Calculated properties

According to r2SCAN, Hf-site C near the a-HfO2/a-InGaZn4O7 interface (1.2 Å into the amorphous HfO2 from interface 1, at a site bonded to 5 O) (remark: one site in one model; includes a wider rearrangement of the stack; involves a charge at which the stack's own anions bond to each other; the same calculation in HSE06 missed its lab check) has a (+2/0) charge transition level above the VBM of amorphous InGaZn4O7 of 0.66 eV.